{"formula": "Rb2TiCl4Br2(1 0 0)", "sg": "I4/mmm", "case": "thickness t = 7.1 Å", "xc": "HISS", "electron affinity χ [eV]": 4.2}